Computed values

Crystal; Symmetry; Method; Formation energy [eV/atom]
orthorhombic cesium tetrathiotungstate; Ama2, No. 40; r2SCAN+rVV10; -1.2